Q: What does r²SCAN give for S substituting for P (8-fold site) in La2Cu2P3 [P-1] (1 in 12)?
A: The lattice constant a is 4.029 Å, the b-axis lattice constant is 7.834 Å, the lattice parameter c is 9.754 Å, the doped-site bond distance d_avg, averaged over the 2 nearest neighbours is 2.695 Å and the relative change in volume per atom is 1.958 %.

Task: estimate the PBEsol result for TaNbMnB4 [Imm2].
Answer: lattice constant a 3.054 Å, b-axis lattice constant 3.198 Å, lattice parameter c 13.60 Å, mass per unit volume 9.299 g/cm3, average distance from each atom to its closest neighbor 2.009 Å and shortest interatomic distance d_min 1.782 Å

Q: What does PBEsol give for a slab model of the (101) surface of Ta3WMn2 (roughly 12 Å in thickness, corresponding to a {310} face of the cubic parent)?
A: The lattice constant a is 3.091 Å, the b-axis lattice constant is 9.821 Å, the average distance from each atom to its closest neighbor is 2.615 Å and the z_max − z_min of the atomic positions is 10.68 Å.

Q: What does r²SCAN give for Pt4GeSi [P4/mmm]?
A: The lattice constant a is 3.950 Å and the lattice parameter c is 6.176 Å.